Computed values

Zr6Nb30C24S (Cm) (no spin) was studied in DFT-r2SCAN, where its density ρ equals 7.39 g/cm^3, its cohesive energy E<sub>c</sub> equals 7.40 eV per atom and its electronic DOS g(E<sub>F</sub>) equals 0.377 per eV per atom.
cubic calcium fluoride was studied in r2SCAN+rVV10, where its density ρ equals 3.26 g/cm^3, its energy relative to competing phases equals -1358 meV/atom and its cohesive energy E<sub>c</sub> equals 5.62 eV per atom. As measured, it has a density of 3.18 g/cm³ (natural) and a cohesive energy of 1548 kJ/mol (enthalpy of atomization).
Within DFT-r2SCAN, ZnNiGd (#62) is found to have a density ρ of 8.75 g/cm^3, an energy relative to competing phases of -1 meV/atom, a cohesive energy E<sub>c</sub> of 3.77 eV per atom and an electronic DOS g(E<sub>F</sub>) of 0.67 per eV per atom.
K4Nb2O7 (C2/m) was studied in DFT-r2SCAN, where its density ρ equals 2.98 g/cm^3, its energy relative to competing phases equals 53 meV/atom and its cohesive energy E<sub>c</sub> equals 5.27 eV per atom.
Within r2SCAN+rVV10, ZnBe2Se3 (Cc) is found to have a density ρ of 4.72 g/cm^3, an energy relative to competing phases of 12 meV/atom and a cohesive energy E<sub>c</sub> of 3.81 eV per atom.
Eu<sub>2</sub>SiN<sub>3</sub> (#64) was studied in DFT-r2SCAN, where its density ρ equals 7.42 g/cm^3, its energy relative to competing phases equals -143 meV/atom, its cohesive energy E<sub>c</sub> equals 5.33 eV per atom and its electronic DOS g(E<sub>F</sub>) equals 0.93 per eV per atom.
Within DFT-r2SCAN, CoMn<sub>3</sub>B<sub>4</sub> (#6) is found to have a density ρ of 6.79 g/cm^3, an energy relative to competing phases of 38 meV/atom, a cohesive energy E<sub>c</sub> of 5.28 eV per atom and an electronic DOS g(E<sub>F</sub>) of 0.32 per eV per atom.
Within r2SCANh, CaMg40Zn7N32 (Imm2) is found to have a density ρ of 3.26 g/cm^3 and an energy relative to competing phases of 119 meV/atom.
Mn<sub>3</sub>Si<sub>4</sub> (#139) was studied in DFT-r2SCAN, where its density ρ equals 6.06 g/cm^3, its energy relative to competing phases equals 101 meV/atom, its cohesive energy E<sub>c</sub> equals 4.24 eV per atom and its electronic DOS g(E<sub>F</sub>) equals 0.40 per eV per atom.
double perovskite TaLa<sub>2</sub>NaO<sub>6</sub> was studied in DFT-r2SCAN, where its density ρ equals 6.91 g/cm^3, its energy relative to competing phases equals -5 meV/atom and its cohesive energy E<sub>c</sub> equals 6.75 eV per atom.
Within DFT-r2SCAN, La2MoO5 (P4/m) is found to have a density ρ of 6.19 g/cm^3, an energy relative to competing phases of -4 meV/atom and a cohesive energy E<sub>c</sub> of 6.65 eV per atom.
Within r2SCAN+rVV10, AlCd<sub>2</sub>AgTe<sub>4</sub> (#82) is found to have a density ρ of 5.58 g/cm^3, an energy relative to competing phases of 5 meV/atom and a cohesive energy E<sub>c</sub> of 2.90 eV per atom.
HoCsSiS<sub>4</sub> (#19) was studied in DFT-r2SCAN, where its density ρ equals 3.99 g/cm^3 and its energy relative to competing phases equals -38 meV/atom. Experiment gives HoCsSiS4 (orthorhombic) a density of 4.053 g/cm³ (X-ray density).
Within r2SCAN+D4, PrUTe6 (Amm2) is found to have a density ρ of 7.53 g/cm^3, an energy relative to competing phases of -10 meV/atom and an electronic DOS g(E<sub>F</sub>) of 0.59 per eV per atom.
AlZn<sub>3</sub>Ba<sub>4</sub> (#25) was studied in DFT-r2SCAN, where its density ρ equals 4.54 g/cm^3, its energy relative to competing phases equals 12 meV/atom, its cohesive energy E<sub>c</sub> equals 2.22 eV per atom and its electronic DOS g(E<sub>F</sub>) equals 0.67 per eV per atom.
chromium silicon telluride (#148) was studied in DFT-r2SCAN, where its density ρ equals 5.23 g/cm^3, its energy relative to competing phases equals -45 meV/atom and its cohesive energy E<sub>c</sub> equals 3.33 eV per atom. Measurements on CrSiTe3 (R-3) find a density of 5.621 g/cm³ (hexagonal, calculated from X-ray cell).